DFT results

HfO2/SiO2/Si0.75Ge0.25(001) (channel strained to Si), O atom (bonded to 2 Si at 1.62 to 1.69 Å with an angle of 140°; 3.4 Å from the defect's centre; 1.0 Å into the amorphous SiO2 from the Si0.75Ge0.25/SiO2 interface at the channel's upper face) at a Si dangling bond (backed by two Si and one Ge) (charge -1; 0.1 Å into the Si0.75Ge0.25 from the Si0.75Ge0.25/SiO2 interface at the channel's upper face) in a stack | r2SCAN ΔSCF on HSE06 geometries (remark: atoms' shifts narrowly missed their lab check; one small model of the interface; the alloy is an ordered stand-in) | core-level O 1s binding-energy shift (relative to the mean line inside the amorphous SiO2 on the channel's upper face without the defect): -1.21 eV
alpha-quartz SiO2 [P3221], Mg on Si's site next to S on O's site, charge -2, atom: O with 1 Si at 1.56 Å and 1 Mg at 1.89 Å, 1.9 Å from the defect | PBEsol ΔSCF on r2SCAN geometries (remark: such values missed their lab check) | core-level O 1s binding-energy shift (relative to the perfect crystal): -4.10 eV
a-InGaZnO4 cooled at a rate of 3 × 10¹² K/s, O atom (of a hydroxyl; neighbours Ga at 1.91 Å (which has 5 O), In at 2.31 Å (3 O); H at 0.967 Å; 0.97 Å from the defect) at interstitial H (charge -1; as a hydroxyl; nearest metals Ga at 2.4 Å, In at 2.6 Å, Ga at 2.7 Å, Ga at 2.9 Å and Zn at 3.1 Å) | HSE06 ΔSCF on r2SCAN geometries (remark: a learned potential made the glass; metals trap two of the electrons, and in HSE06 such forms are almost never as stable as charge +1; without the cell's charged background, about 0.2 eV higher per unit of positive charge) | core-level O 1s binding-energy shift (relative to its element's mean in the defect-free film): 0.68 eV
orthorhombic Hf0.5Zr0.5O2(100) on amorphous SiO2, O atom (bonded to 1 Si at 1.70 Å, 1 Zr at 2.06 Å and 1 Hf at 2.20 Å; 2.2 Å from the defect's centre; 0.1 Å into the amorphous SiO2 from the interface) at an O vacancy (charge -2; 0.3 Å into the orthorhombic Hf0.5Zr0.5O2 from the interface) in a stack | r2SCAN ΔSCF on HSE06 geometries (remark: atoms' shifts narrowly missed their lab check; one small model of the interface; the alloy is an ordered stand-in; includes this model's interface dipole) | core-level O 1s binding-energy shift (relative to the mean line inside the orthorhombic Hf0.5Zr0.5O2 without the defect): -0.53 eV
amorphous In-Ga oxide (In:Ga = 3:1), O atom (neighbours Ga at 1.82 Å (which has 4 O), In at 2.06 Å (5 O), In at 2.22 Å (6 O)), defect-free, quenched sample 4 | r2SCAN ΔSCF (remark: not checked against measurements; a learned potential made the glass) | core-level O 1s binding-energy shift (relative to its element's mean in the defect-free film): 0.33 eV
Ti3AlC(001)/amorphous HfO2/Ti3AlC(001), O atom (bonded to 1 Al at 1.87 Å and 2 Hf at 2.10 to 2.11 Å; bonded to the added Al; 2.0 Å into the amorphous HfO2 from the electrode's outer plane) at Al on Ti's site (in the electrode's outer plane) in a stack | LAK ΔSCF on r2SCAN geometries (remark: atoms' shifts narrowly missed their lab check; one small model of the interface; the stack's own moments are left out) | core-level O 1s binding-energy shift (relative to the same atom without the defect): 0.13 eV
HfO2 (orthorhombic, (100) orientation) on SiO2 (amorphous), O atom (bonded to 2 Si at 1.64 to 1.65 Å with an angle of 127°; 6.2 Å into the amorphous SiO2 from the interface) in a stack | PBEsol ΔSCF on HSE06 geometries (remark: atoms' shifts narrowly missed their lab check; one small model of the interface; includes this model's interface dipole) | core-level O 1s binding-energy shift (relative to the mean line inside the orthorhombic HfO2): 1.85 eV | initial-state part of the O 1s shift (relative to the mean line inside the orthorhombic HfO2): 0.20 eV | final-state (screening) part of the O 1s shift (relative to the mean line inside the orthorhombic HfO2): 1.65 eV
metal-insulator-metal stack (amorphous Al2O3, Mo(110) electrodes, O excess of 6.2 atoms/nm²), O atom (bonded to 1 Nb at 2.04 Å and 3 Mo at 2.09 to 2.16 Å; bonded to the added Nb; 1.3 Å outside the electrode's outer plane) at Nb on Al's site (2.1 Å into the amorphous Al2O3 from the electrode's outer plane) in a stack | r2SCAN ΔSCF (remark: atoms' shifts narrowly missed their lab check; one small model of the interface; the stack has a lower, rebuilt form; the shift's zero is unsure by a few tenths of an eV) | core-level O 1s binding-energy shift (relative to the mean line 3 to 5.5 Å from the metal in the amorphous Al2O3 without the defect): -0.91 eV
SiO2-covered Si(111), O atom (bonded to 2 Si at 1.62 Å with an angle of 130°; 2.8 Å from the defect's centre; 2.4 Å into the amorphous SiO2 from the interface) at an O vacancy (charge 0; 3.8 Å into the amorphous SiO2 from the interface) in a stack | r2SCAN ΔSCF on HSE06 geometries (remark: atoms' shifts narrowly missed their lab check; one small model of the interface) | core-level O 1s binding-energy shift (relative to the mean line inside the amorphous SiO2 without the defect): -0.25 eV
amorphous Ga-Zn oxide (Ga:Zn = 5:1), O atom (neighbours Ga at 1.77 Å (which has 4 O), Ga at 1.79 Å (5 O)), defect-free, quenched sample 1 | LAK ΔSCF on r2SCAN geometries (remark: not checked against measurements; a learned potential made the glass) | core-level O 1s binding-energy shift (relative to its element's mean in the defect-free film): -0.99 eV
a-InGaZnO (In:Ga:Zn = 4:2:3), O atom (of a hydroxyl; neighbours Zn at 1.89 Å (which has 4 O), Zn at 1.93 Å (4 O); H at 0.977 Å; 0.98 Å from the defect) at interstitial H (charge +1; as a hydroxyl; nearest metals Zn at 2.4 Å, Zn at 2.5 Å, Zn at 2.6 Å, In at 2.8 Å and In at 3.6 Å) | HSE06 ΔSCF on r2SCAN geometries (remark: a learned potential made the glass; includes a lasting rearrangement of the glass; without the cell's charged background, about 0.2 eV higher per unit of positive charge) | core-level O 1s binding-energy shift (relative to its element's mean in the defect-free film): 0.93 eV
HfO2/SiO2 gate stack on Si(001), O atom (bonded to 2 Si at 1.62 to 1.69 Å with an angle of 140°; 3.4 Å from the defect's centre; 1.0 Å into the amorphous SiO2 from the Si/SiO2 interface at the channel's upper face) at a Si dangling bond (backed by three Si) (charge -1; 0.2 Å into the Si from the Si/SiO2 interface at the channel's upper face) in a stack | HSE06 ΔSCF (remark: atoms' shifts narrowly missed their lab check; one small model of the interface) | core-level O 1s binding-energy shift (relative to the mean line inside the amorphous SiO2 on the channel's upper face without the defect): -1.20 eV
a-InGaZnO (In:Ga:Zn = 3:1:2), O atom (of a hydroxyl; neighbours In at 2.21 Å (which has 5 O), In at 2.26 Å (6 O), In at 2.37 Å (6 O); H at 0.966 Å; 0.97 Å from the defect) at interstitial H (charge +1; as a hydroxyl; nearest metals Ga at 2.7 Å, In at 2.8 Å, In at 2.8 Å, In at 2.8 Å and Zn at 2.9 Å) | LAK ΔSCF on r2SCAN geometries (remark: a learned potential made the glass; includes a lasting rearrangement of the glass; without the cell's charged background, about 0.2 eV higher per unit of positive charge) | core-level O 1s binding-energy shift (relative to its element's mean in the defect-free film): 2.15 eV
baddeleyite-type HfO2, aluminum incorporated on the hafnium sublattice, charge -1, atom: O with 3 Hf at 2.05 to 2.10 Å, 2.8 Å from the defect | PBEsol ΔSCF on r2SCAN geometries (remark: such values missed their lab check) | core-level O 1s binding-energy shift (relative to the same site in the perfect crystal): -0.82 eV | core-level O 1s binding-energy shift (relative to the mean over O's sites in the perfect crystal): -0.58 eV
clean Si(100)-p(2×2) with buckled dimers, O atom (bonded to H and C) of intact adsorbed EtCOOH, coverage 0.85 × 10¹⁴ cm⁻² | r2SCAN ΔSCF on r2SCAN+rVV10 geometries (remark: not checked against measurements) | core-level O 1s binding-energy shift (relative to O bonded to H and C in gaseous EtCOOH): -2.79 eV | initial-state part of the O 1s shift (relative to O bonded to H and C in gaseous EtCOOH): -0.38 eV | final-state (screening) part of the O 1s shift (relative to O bonded to H and C in gaseous EtCOOH): -2.41 eV
amorphous In-Ga-Zn oxide (In:Ga:Zn = 2:1:2), O atom (of a hydroxyl; neighbours In at 2.08 Å (which has 4 O), In at 2.15 Å (6 O); H at 0.985 Å; 0.98 Å from the defect) at interstitial H (charge +1; as a hydroxyl; nearest metals Ga at 2.4 Å, In at 2.4 Å, In at 2.7 Å, Zn at 2.8 Å and Zn at 3.0 Å) | LAK ΔSCF on r2SCAN geometries (remark: a learned potential made the glass; without the cell's charged background, about 0.2 eV higher per unit of positive charge) | core-level O 1s binding-energy shift (relative to its element's mean in the defect-free film): 1.23 eV
SiO2 on (11-20)-oriented SiC (4H polytype), O atom (bonded to 3 Si at 1.81 to 1.85 Å; 4.5 Å from the defect's centre; 0.5 Å into the amorphous SiO2 from the interface) at an O vacancy (charge +1; spin moment 1 μB; 0.6 Å into the amorphous SiO2 from the interface) in a stack | r2SCAN ΔSCF on HSE06 geometries (remark: atoms' shifts narrowly missed their lab check; one small model of the interface; the mean of any spin-split line) | core-level O 1s binding-energy shift (relative to the same atom without the defect): 2.16 eV
Si4O5N2 on Si(001), O atom (bonded to 2 Si at 1.64 Å with an angle of 154°; 2.6 Å from the defect's centre; 3.5 Å into the amorphous Si4O5N2 from the interface) at an O vacancy (charge 0; 4.8 Å into the amorphous Si4O5N2 from the interface) in a stack | r2SCAN ΔSCF on HSE06 geometries (remark: atoms' shifts narrowly missed their lab check; one small model of the interface) | core-level O 1s binding-energy shift (relative to the mean line inside the amorphous Si4O5N2 without the defect): -0.25 eV
amorphous InGaO_x (In/Ga = 1/1), O atom (neighbours Ga at 1.88 Å (which has 5 O), Ga at 2.05 Å (5 O), In at 2.10 Å (5 O), In at 2.37 Å (6 O)), pristine, quenched model 3 | LAK ΔSCF on r2SCAN geometries (remark: not checked against measurements; a learned potential made the glass) | core-level O 1s binding-energy shift (relative to its element's mean in the defect-free film): 0.11 eV
a-InGaZnO (In:Ga:Zn = 5:1:3), O atom (neighbours Ga at 1.83 Å (which has 4 O), Zn at 1.95 Å (4 O), Zn at 2.03 Å (5 O), In at 2.19 Å (5 O); 3.55 Å from the defect) at interstitial H (charge -1; as H on metal; nearest metals Zn at 1.7 Å, In at 1.9 Å, In at 2.9 Å, Zn at 3.1 Å and In at 3.5 Å) | r2SCAN ΔSCF (remark: not checked against measurements; a learned potential made the glass; usually not the lowest form at this charge; includes a lasting rearrangement of the glass; without the cell's charged background, about 0.2 eV higher per unit of positive charge) | core-level O 1s binding-energy shift (relative to its element's mean in the defect-free film): 0.43 eV
a-InGaZnO (In:Ga:Zn = 5:1:6), O atom (neighbours Ga at 1.87 Å (which has 4 O), Zn at 2.01 Å (4 O), In at 2.09 Å (5 O); 2.37 Å from the defect) at an O vacancy (charge +2; the missing O was bonded to 2 In and 1 Zn; nearest metals Zn at 2.1 Å, In at 2.4 Å, In at 2.4 Å, Zn at 3.0 Å and In at 3.3 Å) | LAK ΔSCF on r2SCAN geometries (remark: not checked against measurements; a learned potential made the glass; includes a lasting rearrangement of the glass; without the cell's charged background, about 0.2 eV higher per unit of positive charge) | core-level O 1s binding-energy shift (relative to its element's mean in the defect-free film): 0.53 eV
all-amorphous Al2O3-on-In3GaZn2O8 stack, O atom (bonded to 3 Al at 1.73 to 1.89 Å; 2.9 Å from the defect's centre; 3.2 Å into the amorphous Al2O3 from the interface) at an O vacancy with added N (charge -1; 5.3 Å into the amorphous Al2O3 from the interface) in a stack | r2SCAN ΔSCF on HSE06 geometries (remark: atoms' shifts narrowly missed their lab check; one small model of the interface; includes this model's interface dipole) | core-level O 1s binding-energy shift (relative to the mean line inside the amorphous In3GaZn2O8 without the defect): 0.23 eV
hydroxylated (0001) slab of hexagonal La2O3 (OH coverage: 10.0 nm⁻²), O atom (in CH3O3S; bonded to S, and to La of the surface; accepting an H bond from O) of the adsorbed product of the step OH* + MeSO3H → O3SMe* + H2O, coverage 0.83 × 10¹⁴ cm⁻² | HSE06 ΔSCF on r2SCAN+rVV10 geometries (remark: its lab check passed, but had no case like this; one of several forms of this termination; the surface is metastable, as it has a lower form; the substrate's O line converged slowly; the product may have lower forms; a little less sure, as it converged slowly) | core-level O 1s binding-energy shift (relative to the substrate's own line): 4.13 eV
a-InGaZnO (In:Ga:Zn = 1:1:2), O atom (of a hydroxyl; neighbours Zn at 2.05 Å (which has 5 O), In at 2.24 Å (6 O), Zn at 2.24 Å (4 O); H at 0.972 Å; 0.97 Å from the defect) at interstitial H (charge -1; as a hydroxyl; nearest metals Zn at 2.5 Å, In at 2.6 Å, Zn at 2.6 Å, Zn at 2.9 Å and Zn at 3.0 Å) | HSE06 ΔSCF on r2SCAN geometries (remark: a learned potential made the glass; it may ionize in a larger cell; metals trap two of the electrons, and in HSE06 such forms are almost never as stable as charge +1; includes a lasting rearrangement of the glass; without the cell's charged background, about 0.2 eV higher per unit of positive charge) | core-level O 1s binding-energy shift (relative to its element's mean in the defect-free film): 0.97 eV